DFT results

zinc-blende carborundum, B_C-B_C complex, 3C polytype, charge +1, spin 1/2, about Cs symmetry, nucleus: Si with 2 C at 1.83 to 1.84 Å and 2 B at 1.98 Å, 1.98 Å from the atom with the most spin by r2SCAN on HSE06 geometries (remark: probably depends on the cell's size) => atomic spin population (Voronoi partitioning) 0.001 electrons
monoclinic hafnium(IV) oxide, Al_Hf-Cu_i complex, charge +3, spin 1/2, about C1 symmetry, nucleus: Hf with 7 O at 2.01 to 2.31 Å, 2.14 Å from the atom with the most spin by PBEsol on HSE06 geometries => atomic spin population (Voronoi partitioning) -0.009 electrons